DFT results

Formula; Space group; Functional; C44 [GPa]; Poisson's ratio (Voigt–Reuss–Hill average); Polycrystalline P-wave velocity [km s⁻¹]; Polycrystalline shear wave velocity [km s⁻¹]; Elastic Debye temperature θ_D [K]
Cu4SSeTe2; P3m1; MACE-MPA-0 (machine-learned potential); 13.26; 0.400; 3.518; 1.439; 172.0